We ran r2SCAN on the PtGaGe (110) surface (F-43m, no. 216) and found that its surface energy σ is 1.06 J m-2.

We ran r2SCAN on Mn2Co3Ga (Cmmm, no. 65) and found that its net spin moment is 0.00 Bohr magnetons per atom.

We ran HSE06 on CuInMo3I8 (P-1, no. 2) and found that its calculated minimum direct energy gap is 2.01 eV.

We ran r2SCAN on BaCa7Mn15BeP16 (Cm, no. 8) and found that its shear modulus G is 46 GPa and its Young's modulus is 111 GPa.

We ran r2SCAN on a neutral vacancy on the copper sublattice in Ti3CuAu2 (P4/nmm, no. 129) (under copper-rich conditions) and found that its energy of formation is 1.46 eV.

We ran r2SCAN on LaPd3Se4 (Pm-3n, no. 223) and found that its mean atomic volume is 22.2 Å^3/atom.

We ran band alignment (HSE06, as a correction to r2SCAN+rVV10) on the (100) surface of Ag2SnTe2S (Cmc21) and found that its minimum band offset relative to silicon (HSE06) is -0.40 eV, its hole barrier height from Si (HSE06, most stable facet) is -0.16 eV and its HSE06 conduction band offset at the most stable surface relative to Si is -0.40 eV.

When the NaRhSeS (0001) surface (R3m, no. 160) is calculated with r2SCAN+rVV10 (remark: may be polar), the surface energy σ is 0.74 J m-2.

When the Ta2Bi (001) surface (P4/nmm, no. 129) is calculated with r2SCAN, the surface energy σ is 0.10 J m-2.

When an interstitial silver atom in CdIn6SnTe8Se4 (P1, no. 1) is calculated with r2SCAN+rVV10 (remark: may include the filling of a band), the E_bind (single Ag interstitial) is 0.01 eV.

We ran the study of adsorption in HSE06 (starting from r2SCAN's structures) on the (100) surface of AgBi2NbTe2O10 (P-1) (slab: large) and found that its CO adsorption energy (HSE06) is -0.72 eV.

We ran r2SCAN+rVV10 on Be8Se9 (Cm, no. 8) and found that its crystal density is 4.27 g/cc, its energy above the lowest-energy combination of other phases is 45 meV atom⁻¹ and its E_coh per atom is 4.10 eV per atom.

When Hf3Sn2B3 (P-6m2) is calculated with r2SCAN, the crystal density is 10.92 g/cc, the energy above the lowest-energy combination of other phases is 31 meV atom⁻¹, the E_coh per atom is 6.25 eV per atom and the DOS at the Fermi level is 0.16 per eV per atom.

When ordered Cs0.5K0.5InSbTe (P-1, no. 2) is calculated with r2SCAN+rVV10, the bulk modulus is 17 GPa.

We ran rev-vdW-DF2 on BaPb2As2 (R-3m, no. 166) and found that its net spin moment is 0.00 Bohr magnetons per atom.

We ran r2SCAN on Na2Lu4Si8PN17 (P1, no. 1) and found that its net spin moment is 0.00 Bohr magnetons per atom.